the gas-phase protolysis Cu(acac)2 + (CH3)3CNH2 → Cu((CH3)3CNH)(acac) + Hacac (Hacac: acetylacetone (enol), acac: acetylacetonate) was studied in PW6B95-D3(BJ)//ωB97X-D3(BJ) (remark: the same calculation in ωB97M-V missed its lab check on transition metals' reaction enthalpies), where its enthalpy of reaction at 298 K equals 92.8 kJ/mol. Within PBEsol on HSE06 geometries, the Y_Al–Nᵢ center in 2H-AlN (charge 0, spin 1/2, about Cs symmetry, nucleus: Y with 6 N at 2.16 to 2.86 Å, part of the defect, 2.28 Å from the atom with the most spin) (remark: the isotropic part lacks core polarization) is found to have a ⁸⁹Y Fermi contact coupling a_iso of 5.09 MHz and an Y-89 axial HFCC b (A∥ = a_iso + 2b) of -6.93 MHz.